Task: estimate the HISS result for a vacancy on the Si sublattice paired with a C-for-Si substitution in zincblende Si0.5Ge0.5 (ordered alloy, total magnetic moment 1 μB for q = +1 and 0 μB for q = 0) (remark: the same atoms are lower as another defect; the spin is unsure; may be a broken-symmetry spin state; such values missed their lab check).
Answer: classical (Franck-Condon) emission energy for radiative electron capture at charge +1 1.02 eV, vertical photoionisation energy for electron release from charge state 0 1.22 eV, E_em for hole capture at q = 0 (vertical, if radiative) 0.13 eV and Franck-Condon photoionization energy for hole release from charge +1 0.33 eV

Q: What does DFT-r2SCAN give for a Sr-for-Hf substitution in monoclinic HfO2 (spin-polarized, total moment 1 μB at charge state +1 and 0 μB at charge state 0, not the lowest-energy structure but a metastable one at charge state 0) (remark: such energies were too low in their lab check)?
A: The classical (Franck-Condon) emission energy for radiative electron capture at charge +1 is 3.27 eV.

Q: What does HISS give for a Pb-for-Si substitution in beta-Si3N4 (No. 176) (net magnetization 0 μB (q = 0), 1 μB (q = -1)) (remark: one charge is never the lowest (negative U); such values missed their lab check)?
A: The classical (Franck-Condon) emission energy for radiative electron capture at charge 0 is 0.92 eV, the vertical photoionisation energy for electron release from charge state -1 is 3.06 eV, the E_em for hole capture at q = -1 (vertical, if radiative) is 3.56 eV and the Franck-Condon photoionization energy for hole release from charge 0 is 5.71 eV.

Task: estimate the DD-r2SCAN result for a Hg-for-Si substitution in alpha-quartz SiO2 (No. 154) (spin-polarized, total moment 0 μB at charge state 0 and 1 μB at charge state -1, not the lowest-energy structure but a metastable one at charge state 0) (remark: a lower electronic state was found; such values missed their lab check).
Answer: classical (Franck-Condon) emission energy for radiative electron capture at charge 0 5.12 eV, vertical photoionisation energy for electron release from charge state -1 9.34 eV, E_em for hole capture at q = -1 (vertical, if radiative) 1.24 eV and Franck-Condon photoionization energy for hole release from charge 0 5.46 eV